Computed values

Compound & Space group & Case & Method & Result \\
\hline
Ge$_{2}$PbC$_{3}$ & P3m1, no. 156 & Sn dopant on a Ge site (site 2 of 2), 1 in 8 & r²SCAN & lattice parameter a 3.428 angstrom; lattice constant c 8.727 angstrom; mean dopant-site bond length (CN = 3) 2.189 angstrom; lattice volume change on a per-atom basis 2.643 % \\
Ge$_{7}$C & P-43m, no. 215 & neutral C-site vacancy, 32-atom cell & PBE+D3(BJ) & mean density of states in a window of roughly ±0.4 eV centred on E$_{F}$ 0.299 states/eV per atom \\